MoI4 on Mo3Si(110) with Si termination and an H precoverage of 14.8 per nm², supercell area of 1.35 nm² / r2SCAN+rVV10//rev-vdW-DF2 (remark: the same calculation in rev-vdW-DF2 missed its lab check on clean surfaces; the layer rearranges into a higher form than its reference, and a lower one may exist; an adsorbed state may be short-lived; it may split as it lands) / adsorption energy penalty vs. the clean surface (positive = weaker binding): 0.47 eV
reaction of H3O⁺(aq) with the SiO2 model cluster SiF3-OSiH3 that hydrolyzes the Si–O bond, microsolvated by 6 extra waters, 1 mol/L etchant, associative route / ωB97M-V/SMD//B3LYP-D4 (remark: this method missed its lab check; no saddle was found, so a constrained structure stands in for it; probably too high, as the hydronium must stay beside the bond) / ΔE_elec of TS4 (Si–O cleavage) vs. separated reactants: -15.5 kJ/mol
the reaction CH3O* → CH3* + O* on Al/Cu-terminated θ-CuAl2(101) / r2SCAN+rVV10//rev-vdW-DF2 (remark: the same calculation in rev-vdW-DF2 missed its lab check) / Ea from the adsorbed reactant: 1.44 eV
V_O + N near the Al2O3/In0.5Ga0.5As(110) interface, 0.3 Å deep in amorphous Al2O3, taking interface 1, its contact with the top (110) face of In0.5Ga0.5As, as the origin / HISS (remark: one site in one model; one charge is only metastable; the glass itself may hold the carrier; includes a wider rearrangement of the stack; the same calculation in HSE06 missed its lab check) / energy of the 0/-1 transition level relative to the valence-band edge of In0.5Ga0.5As: 1.04 eV